Simulation summary

## MoPt₂Si₃ (molybdenum platinum silicide) (space group Pmc2₁), uniaxial strain ε = -2.25% along [001]
DFT-PBEsol results
density of states within about 0.4 eV of the Fermi energy: 0.210 states/eV per atom

## ZnMg₄S₂Te₃ (space group R3m)
DFT-PBE results
volume: 29 Å3/atom

## berlinite aluminium phosphate (space group P3₁21)
HSE06@PBE results
calculated electronic band gap: 7.5 eV
experiment: AlPO4 (phase not stated): optical gap 8.1 eV

## Bi₂OSCl₂ (space group P-4m2)
rev-vdW-DF2 results
orientationally averaged effective hole mass (harmonic average): 0.744 m₀

## Pt-Cu compound Pt₂Cu₃ (space group P-3m1)
DFT (r2SCAN) results
remark: without LO-TO splitting
highest Γ-point phonon frequency: 252 cm⁻¹

## antifluorite magnesium germanide
HSE06@PBE results
calculated electronic band gap: 0.5 eV
experiment: band gap 0.55 eV (polycrystal, thermal gap, extrapolated to 0 K)

## Zn₃CdSe₂Te₂ (space group Pm), at 1 GPa
Stillinger-Weber (force field) results
volume: 26 Å3/atom

## Ge₃SiO₈ (space group C2/m), uniaxial strain ε = +2% along [001]
PET-OMAD-S (machine-learned potential) results
volume: 9 Å3/atom